Computed values

compound & symmetry & functional & remark & alloy formation enthalpy from the Amm2 parent compounds Al$_4$P$_3$As and Al$_4$N$_3$As [meV/atom] \\
\hline
Al4PN2As & Amm2 & TPSS & doubtful: it includes the strain energy of another functional's geometry & 77.53 \\